1. step in which adsorbed IrF₆ and adsorbed H react to give adsorbed IrF₅ and adsorbed HF on Ir(100): RPBE//rev-vdW-DF2 (remark: this method puts whole depositions too far uphill) reaction energy (each species adsorbed separately) -1.08 eV
2. clean Rh(111), reaction SiMe3* → SiMe2* + Me* (further dissociation; following SiMe3(NMe2) → SiMe3* + NMe2*; the grafted Si is bonded to one Rh of the surface), 0.99 nm² surface cell: r²SCAN+rVV10 (remark: not checked against measurements; r2SCAN+rVV10's magnetism here may be an artefact) reaction energy -0.16 eV, reaction energy (to the product, at the best site found) -0.23 eV
3. AlH₂–N(CH₃)₂ bond cleavage in adsorbed AlH₂(N(CH₃)₂), leaving AlH₂* and N(CH₃)₂*, on the Al/Ru-terminated (110) surface of RuAl: RPBE//rev-vdW-DF2 (remark: this method puts whole depositions too far uphill) reaction energy (each species adsorbed separately) 1.43 eV